V5Mo2 (C2/m), (100) surface, 4.5 Å film by HSE06 hybrid DFT (remark: doubtful: it includes the strain energy of another functional's geometry) -> specific surface energy 3.03 J/m²
Mg2ZnS2Se (Cmc21), Bi substituting for Zn, 1 in 8 by r2SCAN+D4 -> cell spin magnetic moment 1 Bohr magnetons, largest local spin magnetic moment μ_spin 0.313 Bohr magnetons